Calculated properties

kinetic Monte Carlo on r²SCAN (VASP) predicts that oxygen on Ru(0001), after 17 L of O2 at 300 K has an oxygen coverage of 0.35 ML.
PET-MAD (a learned potential, unrelaxed) predicts that Sn for Si in the film (site 13, with 8 Ti and 2 Si as neighbours) at a contact of amorphous Ti0.62Si0.38 on Si, sample 1 has an E_seg (bulk → site) of -0.0588 eV.